Computed values

HfCl4 adsorbed on α-cristobalite SiO2(101) with 4.9 single silanols per nm² (1.63 nm² cell, gas at 10 Pa) was studied in transition-state theory on ωB97M-V//r²SCAN+rVV10 (remark: not checked against measurements), where its log10 θeq of the intact molecule at 250 °C, neglecting reactions equals -2.6. MoCl5 adsorbed on a full inhibitor layer of butanethiol (bound by BuSH → C4H9S* + H*; 0.8 per nm²) on bare amorphous HfO2 (1.19 nm² cell, gas at 10 Pa) was studied in transition-state theory on r²SCAN+rVV10 (remark: not checked against measurements; one patch of a glass that a learned potential made; with estimated vibrations), where its log10 θeq of the intact molecule at 400 °C, neglecting reactions equals 0.0. Within transition-state theory on rev-vdW-DF2//r²SCAN+rVV10, tricarbonyl(2,3-dimethylbutadiene)ruthenium adsorbed on a full inhibitor layer of ethanol (bound by EtOH → C2H5O* + ½ H2; 5.7 per nm²), less one molecule per cell, on clean Ru(0001) (at a gas pressure of 10 Pa, in a 1.57 nm² simulation cell) (remark: not checked against measurements; it binds more strongly between the inhibitors; with estimated vibrations) is found to have a log10 θeq of the intact molecule at 250 °C, neglecting reactions of -12.2. MoOF4 adsorbed on a full inhibitor layer of aniline (bound by aniline → C6H6N* + ½ H2; 2.0 per nm²) on clean W(110) (at a gas pressure of 10 Pa, in a 1.48 nm² simulation cell) was studied in transition-state theory on r²SCAN+rVV10 (remark: not checked against measurements; with estimated vibrations), where its log10 θeq of the intact molecule at 400 °C, neglecting reactions equals 0.0. Bis(ethylcyclopentadienyl)ruthenium adsorbed on a full inhibitor layer of chlorotrimethylsilane (bound by SiMe3Cl → SiC3H9* + Cl*; 2.2 per nm²), less one molecule per cell, on clean TiN (100) facet (at a gas pressure of 10 Pa, in a 1.78 nm² simulation cell) was studied in transition-state theory on rev-vdW-DF2//r²SCAN+rVV10 (remark: not checked against measurements; with estimated vibrations), where its log10 θeq of the intact molecule at 250 °C, neglecting reactions equals -2.2. Within transition-state theory on HSE06-D3(BJ)//r²SCAN+rVV10, MoO2Cl2 adsorbed on a full inhibitor layer of acetic acid (bound by AcOH + NH2* → C2H3O2* + NH3; 4.3 per nm²), less one molecule per cell, on non-crystalline Si3N4 with 4.3 surface NH2 and 4.3 surface NH per square nanometer (at a gas pressure of 10 Pa, in a 1.16 nm² simulation cell) (remark: not checked against measurements; one patch of a glass that a learned potential made; the slab has a lower form; with estimated vibrations) is found to have a log10 θeq of the intact molecule at 400 °C, neglecting reactions of -3.0. Tetrakis(dimethylamido)hafnium adsorbed on a full inhibitor layer of ethanol (bound by EtOH → C2H5O* + ½ H2; 4.7 per nm²), less one molecule per cell, on clean Cu(111) (at a gas pressure of 10 Pa, in a 1.48 nm² simulation cell) was studied in transition-state theory on rev-vdW-DF2//r²SCAN+rVV10 (remark: not checked against measurements; the inhibitors move aside, over an unknown barrier; with estimated vibrations), where its log10 θeq of the intact molecule at 250 °C, neglecting reactions equals -13.7. Mo(CO)6 adsorbed on a full inhibitor layer of (dimethylamino)dimethyl(octyl)silane (bound by SiMe2(nOct)(NMe2) + H* → SiC10H23* + C2H7N; 2.7 per nm²) on amorphous Al2O3 with 7.2 OH per nm² (1.11 nm² cell, gas at 10 Pa) was studied in transition-state theory on HSE06-D3(BJ)//r²SCAN+rVV10 (remark: not checked against measurements; one patch of a glass that a learned potential made; the slab has a lower form; with estimated vibrations), where its log10 θeq of the intact molecule at 250 °C, neglecting reactions equals -5.3.